Calculated properties

According to r²SCAN+U, FeIrO₅Sr [P1̄] has an electron mass (along b) of 0.99 m_e, an electron mass (at 15° from the normal to the bc plane) of 22 m_e and an electron mass (at 16° from [10−1]) of 44 m_e.

At the r²SCAN+rVV10 level, C₁₆H₁₂F₃NO₃ [P1̄] shows an electron mass (at 4° from a) of 9.3 m_e and an electron mass (at 8° from the normal to the ac plane) of 29 m_e.

According to r2SCAN, Na2CuAsS4 [I-4] has an electron mass (in the ab plane) of 1.9 m_e and an electron mass (along c) of 2.1 m_e.

According to r²SCAN+U, BaF₆HgNi [P3̄1c] has an electron mass (in the ab plane) of 0.70 m_e and an electron mass (along c) of 0.87 m_e.

At the r2SCAN level, BaGe₂HfO₇ [C2] shows an electron mass (at 22° from the normal to the ab plane) of 0.41 m_e, an electron mass (at 8° from [10−1]) of 0.47 m_e and an electron mass (along b) of 0.49 m_e.

According to r²SCAN+U, K₄MnMo₄O₁₅ [P3̄] has an electron mass (along c) of 39 m_e.

At the r2SCAN level, Ba₃Bi₂O₆ [I4/mmm] shows an electron mass (in the ab plane) of 0.43 m_e and an electron mass (along c) of 14 m_e.

According to r2SCAN, Am₄O₁₁Pa₂ [C2] has an electron mass (at 19° from the normal to the bc plane) of 4.4 m_e, an electron mass (along b) of 7.5 m_e and an electron mass (at 19° from c) of 12 m_e.